{"compound": "elementary step MoOCl4* + SiH3* → MoOCl3* + SiH3Cl* on Si-terminated tetragonal MoSi2(112)", "method": "optB88-vdW//rev-vdW-DF2", "remark": "the same calculation in rev-vdW-DF2 missed its lab check; the surface itself rearranges; the path may rise further; only an estimate, as no saddle converged", "activation barrier from reactants adsorbed at infinite separation [eV]": 0.63}
{"compound": "gas-phase dissociative ionization e⁻ + Ru(CO)4(SMe2) → Ru(CO)4 + Me2S⁺ + 2 e⁻", "method": "ωB97M-V//ωB97X-D3(BJ)", "remark": "not checked against measurements", "0 K thermochemical limit for the reaction [eV]": 9.63}
{"compound": "gas-phase reaction Ge(OiPr)2 → Ge(OH)(OiPr) + propene", "method": "PBE0-D3(BJ)", "transition-state imaginary wavenumber (magnitude) [1/cm]": 1665, "dTS(C-H), breaking bond [angstrom]": 1.312, "dTS(O-C), breaking bond [angstrom]": 2.058, "transition-state O-H bond length (bond being formed) [angstrom]": 1.340}
{"compound": "cubic BP", "system": "Ta-for-B substitution (Ta(B)), neutral defect with 2 unpaired electrons", "method": "HSE06", "remark": "from a small supercell, whose images affect the defect strongly", "isotropic on-site force constant of Ta [eV/Å²]": 25.9}
{"compound": "Dy2O3", "space_group": "Ia-3", "system": "interstitial Li", "method": "DD-RSH-CAM", "remark": "a lower state may be missing; the carriers may be the host's own; this method missed its lab check on levels", "no-phonon line energy for hole trapping by the defect in charge state 0 [eV]": 5.92, "relaxation energy for hole capture in charge state 0 [eV]": 1.21, "⟨ħω⟩ (h⁺ capture, initial q = 0) [meV]": 49, "S (Huang–Rhys, lower bound) for h⁺ capture at q = 0": 24.7, "classical barrier ΔEb for non-radiative hole capture in the 0 charge state [eV]": 4.58, "luminescence band maximum for radiative capture of a hole by the defect with charge 0 [eV]": 4.71}
{"compound": "the aqueous cleavage of the In-N bond of [In(OH)3-NH2]⁻ (a cluster model of InN in an alkali) by HCl", "system": "3 further explicit waters, etchant at 1 mol/L, its parts already together, a path on which the metal first binds the new group", "method": "LC-ωPBE-D3(BJ)/SMD//B3LYP-D4", "remark": "this method missed its lab check; includes the metal's uptake of water; the metal may hold too few waters", "complexation free energy at 25 °C (reactant complex minus separated reactants) [kJ/mol]": -122.2, "G_rel of the 1st TS (forming In–Cl bond, 25 °C, zero at separated reactants) [kJ/mol]": -108.1, "Gibbs free energy change from the separated reactants to the bond-intact intermediate bearing a new non-water ligand on the metal center at 25 °C [kJ/mol]": -137.0, "ΔG‡(TS2) with respect to the separated reactants for In–N bond scission at 25 °C [kJ/mol]": -98.9, "ΔG of the product complex vs. separated reactants (25 °C) [kJ/mol]": -114.4}
{"compound": "4H-SiC", "system": "Fe-for-Si substitution (Fe(Si)), 4H structure, Si h-site, defect charge -2, spin state S = 2, approximate point group Cs", "method": "HSE06", "remark": "sensitive to the k-mesh", "total net spin on carbon atoms [electrons]": 0.30, "total net spin on iron atoms [electrons]": 3.48, "total net spin on silicon atoms [electrons]": 0.22}
{"compound": "the gas-phase dissociative ionization e⁻ + TaF5(thf) → TaF5⁺ + THF + 2 e⁻", "system": "thf: tetrahydrofuran", "method": "ωB97M-V//ωB97X-D3(BJ)", "remark": "not checked against measurements", "0 K thermochemical limit for the reaction [eV]": 14.69}